Computed values

At the GGA-PBEsol level, Ba2SnTiO6 in Fm-3m (+1% uniaxial strain along [001]) shows an energy relative to the unstrained cell of 0.893 meV/atom and a uniaxial stress, positive in tension of 2.307 GPa.

According to BLYP+D3, hexagonal Zn5C2Te in P-62m, No. 189 (-1% biaxial strain parallel to (0001)) has an energy relative to the unstrained cell of 2.143 meV/atom and a mean in-plane stress, positive in tension of -1.945 GPa.

At the PET-OMat-S (machine-learned potential) level, a freestanding sheet of GaInAl2TeSe3 (biaxial in-plane strain ε = -1%) shows an energy relative to the unstrained cell of 1.610 meV/atom and a mean in-plane stress, positive in tension of -0.777 N/m.

According to GGA-PBEsol, trigonal ZnMgTe2 in P3m1, No. 156 (+1.5% biaxial strain parallel to (11-20)) has an energy relative to the unstrained cell of 2.999 meV/atom and a mean in-plane stress, positive in tension of 1.080 GPa.